A nickel substitutional on cobalt in Mg-La-Co-Al compound MgLaCoAl₂ (space group #123) (sublattice concentration 1/8) was studied in DFT (r2SCAN), where its near-Fermi-level density of states (DOS, window half-width ≈ 0.4 eV) equals 0.395 states/eV per atom.
Al₃AsSb₂(100) surface (space group #119) (8.5 Å thick layer) was studied in r²SCAN+rVV10, where its VBM depth below vacuum equals 5.1 eV.
A (110) slab of Mg-Sc-Rh-Pd compound MgScRhPd (space group #216) (4.5 Å thick layer) was studied in hybrid DFT (HSE06) (remark: doubtful: it includes the strain energy of another functional's geometry), where its surface energy γ equals 1.4 J/m².
Within hybrid DFT (HSE06), InGaAsSb (space group P4mm) is found to have a near-Fermi-level density of states (DOS, window half-width ≈ 0.2 eV) of 0.314 states/eV per atom and a ⟨v_F⟩ of 9.159 10⁵ m/s.
Within DFT (r2SCAN), the Mn-Pd-Co-Ni compound MnPdCoNi₅ (space group #38) is found to have a near-Fermi-level density of states (DOS, window half-width ≈ 0.4 eV) of 0.897 states/eV per atom, a spin polarisation near the Fermi level of -66.36 %, a largest atomic spin magnetic moment of 3.686 μ_B and a ΔH_mix relative to MnPdNi₆ (P6̄m2) and MnPdCo₆ (P6̄m2) of -5.400 meV atom⁻¹.
Within DFT-LDA, a (110) slab of Sc-Pt-Ag-Zn compound ScPtAgZn (space group #216) (4.5 Å thick layer) is found to have a vacuum work function of 3.9 eV.
An indium substitutional on aluminum in Sc-Rh-Ga-Al compound ScRhGaAl₄ (space group #123) (sublattice concentration 1/16) was studied in rev-vdW-DF2, where its near-Fermi-level density of states (DOS, window half-width ≈ 0.4 eV) equals 0.296 states/eV per atom.
Within HSEsol, the Mg-La compound MgLa₂ (space group #123) is found to have a near-Fermi-level density of states (DOS, window half-width ≈ 0.2 eV) of 0.969 states/eV per atom.